compound & case & theory & remark & shortest Mo-Co bond length between adsorbate and surface [Å] \\
\hline
MoCl$_5$ adsorbed on the clean Co(0001) surface & adsorbed as the whole molecule, 1.19 per square nanometre & rev-vdW-DF2 & at best metastable, as a reacted form is lower in r2SCAN+rVV10 & 2.43 \\